According to r2SCAN+rVV10, GaAlCl4 in Pnna has a mean Bader charge (Ga) of 0.79 e, a mean Bader charge (Al) of 2.46 e and a mean Bader charge (Cl) of -0.81 e.